Q: What does HSE06 on r²SCAN geometries give for a Ga atom (bonded to 4 O; 3.27 Å from the defect) at interstitial H (charge -1; as H on metal; nearest metals Zn at 1.7 Å, In at 1.8 Å, Zn at 2.9 Å, In at 3.2 Å and Ga at 3.3 Å) in InGaZnO4 (amorphous, low density, 4.75 g/cm³) (remark: such values missed their lab check; a learned potential made the glass; usually not the lowest form at this charge; the sign means little, as η is near 1)?
A: The quadrupole coupling C_Q of ⁷¹Ga is 17.1 MHz.